1. NaMgPO4 [Pnma], interstitial Na: r2SCAN binding energy of one added Na atom -2.57 eV, voltage for one added Na atom -2.57 V, volume that one added Na atom takes up 92.8 Å³, change of the cell's net moment with one Na atom added 0.00 μB
2. BaMgNa2O8P2 [No. 147], native sodium interstitial: r2SCAN binding energy of one added Na atom -1.36 eV, voltage for one added Na atom -1.36 V, volume that one added Na atom takes up 53.2 Å³, change of the cell's net moment with one Na atom added 0.85 μB